formula & symmetry & system & lab value & theory & remark & result \\
\hline
monoclinic AlIn$_2$P$_2$As & Cm, No. 8 & - & - & DFT-PBEsol & - & mean electron mass 0.08 m_e \\
rhombohedral Pb$_8$Ca$_3$Ba & R32, No. 155 & - & - & hybrid DFT (HSE06) & - & calculated band gap 0.00 eV \\
rhombohedral Ga$_2$InSe$_2$ & R3m, No. 160 & - & - & DFT-PBEsol & - & density of states within about 0.2 eV of the Fermi level 0.302 states/eV per atom \\
ScRuNiAl & F-43m & - & - & BLYP & - & energy of formation -0.69 eV/atom \\
triclinic GaAl$_3$Se$_8$ & P1, No. 1 & - & - & r2SCAN+D3(BJ) & - & hole mass (harmonic mean over directions) 1.960 m_e; highest zone-centre vibration of the computed cell 452.7 cm⁻¹; energy of mixing from GaSe2 and AlSe2 in the P-1 structure 1.131 meV/atom \\
orthorhombic Cd$_2$TlMn$_3$Ti$_6$ & Cmmm, No. 65 & - & - & hybrid DFT (HSE06) & without LO-TO splitting & top optical phonon 317 cm-1 \\
L21 AlCo$_2$Ta & - & -2.25% biaxial strain parallel to (001) & - & DFT (r2SCAN) & - & volume 12.7 Å³/atom \\
B2AsN & P-4m2 & at 2 GPa & - & DFT (r2SCAN) & - & lattice constant a 2.978 Å; lattice constant c 4.263 Å; density 4.856 g/cm³; mean distance to the nearest neighbour 1.776 Å; shortest distance from B to its first shell of neighbours 1.712 Å; longest distance from B to its first shell of neighbours 1.712 Å \\
orthorhombic MgSr$_2$P$_2$ & Cmc2$_1$, No. 36 & - & - & DFT (r2SCAN) & - & energy of formation -1.24 eV/atom \\
orthorhombic molybdenum diboride & Pmmn, No. 59 & - & MoB2 (phase not stated): Debye temperature 534 K (calorimetric, low temperature, acoustic modes only convention, low-temperature heat capacity) & BEEF-vdW & - & elastic Debye temperature 864.6 K \\
tetragonal LiKO & P4/nmm, No. 129 & - & - & DFT-PBEsol & - & volume 13.0 Å³/atom \\
tetragonal InFeMn$_2$ & P4/mmm, No. 123 & - & - & HISS & - & calculated band gap 0.00 eV \\
Fe3Al & Fm-3m & +2.4% biaxial strain in the (111) plane & - & DFT (r2SCAN) & - & lowest optical phonon at the zone centre (negative if imaginary) 180.8 cm⁻¹ \\
CdZn4O5 & C2/m & - & - & DFT (r2SCAN) & doubtful & hole mass (harmonic mean over directions) 0.808 m_e \\
rhombohedral TaLaSr$_2$O$_6$ & R$\bar{3}$, No. 148 & - & - & B3LYP & - & volume 15.6 Å³/atom \\
monoclinic Bi$_2$Ti$_4$SbAs$_5$ & Pm, No. 6 & - & - & DFT-PBEsol & - & longitudinal speed of sound in a polycrystal 4.807 km/s; transverse speed of sound in a polycrystal 2.714 km/s; elastic Debye temperature 338.3 K \\
cubic AlAuHf & F$\bar{4}$3m, No. 216 & - & - & PET-MAD-S 1.6 (machine-learned potential) & without LO-TO splitting & top optical phonon 251 cm-1 \\
hexagonal Mo$_2$HfWS$_8$ & P$\bar{6}$m2, No. 187 & - & - & rev-vdW-DF2 & - & energy of formation -1.12 eV/atom \\
Pd7Zn & I4/mmm & - & - & DFT (r2SCAN) & - & density 11.44 g/cm³; mean distance to the nearest neighbour 2.725 Å; lattice constant a 3.879 Å; lattice constant c 15.63 Å; mean distance from the Zn site to its 12 nearest neighbours 2.727 Å \\
rhombohedral Rh$_4$SiP & R$\bar{3}$m, No. 166 & - & - & DFT-PBEsol & - & volume 14.0 Å³/atom \\
tetragonal ScSi$_2$NbO$_8$ & I$\bar{4}$m2, No. 119 & - & - & DD-r2SCANH & - & calculated band gap 5.23 eV \\
trigonal PtSnHfS$_6$ & P312, No. 149 & - & - & vdW-DF & - & mean electron mass 0.92 m_e \\
In3BSbAs3 & Amm2 & - & - & PET-OMat-S (machine-learned potential) & without LO-TO splitting & top optical phonon 490 cm-1 \\
orthorhombic PtTi & Cmcm, No. 63 & - & - & PET-OMat-S (machine-learned potential) & - & energy of formation -0.92 eV/atom \\
tetragonal MnRb$_2$I$_4$ & I4/mmm, No. 139 & -2.25% equibiaxial strain in (001), other strain components zero & - & DFT (r2SCAN) & - & net moment 0.00 μB/atom \\
InAuO2 & P63/mmc & - & - & DFT-PBEsol & without LO-TO splitting & top optical phonon 655 cm-1 \\
rhombohedral Al$_3$Ga$_4$InSb$_8$ & R3m, No. 160 & - & - & hybrid DFT (HSE06) & - & energy of formation -0.25 eV/atom \\
hexagonal Sc$_2$N & P6$_3$mc, No. 186 & - & - & DFT-PBEsol & - & phonon-limited resistivity at 300 K 35.1 μΩ cm \\
hexagonal NiRu$_2$Mo & P$\bar{6}$m2, No. 187 & - & - & SevenNet-l3i5 (machine-learned potential) & without LO-TO splitting & top optical phonon 252 cm-1 \\
trigonal Ba$_3$OS$_2$ & P$\bar{3}$m1, No. 164 & uniaxial ε_[1$\bar{1}$00] = +2.4%, ε$_⊥$ = 0 & - & DFT (r2SCAN) & - & energy relative to the unstrained cell 3.553 meV/atom; uniaxial stress, positive in tension 1.596 GPa \\
SnSi4C & Imm2 & at 12 GPa & - & hybrid DFT (HSE06) & - & density of states within about 0.2 eV of the Fermi level 0.175 states/eV per atom \\
rhombohedral NbTi$_3$C$_4$ & R$\bar{3}$m, No. 166 & - & - & DFT-PBEsol & without LO-TO splitting & top optical phonon 723 cm-1 \\